DFT results

polar orthorhombic (Pca21) Hf0.5Zr0.5O2 with Er on 6.25% of the cation sites and compensating vacancies on 1.56% of the O sites, clamped to the polar phase's (111) plane at +2% biaxial strain, in its own lowest orientation, one quasi-random Hf15Zr15Er2O63 cell | r2SCAN+rVV10 | mean net Bader charge of Er 2.21 e | mean net Bader charge of Hf 2.73 e | mean net Bader charge of Zr 2.69 e | mean net Bader charge of O -1.36 e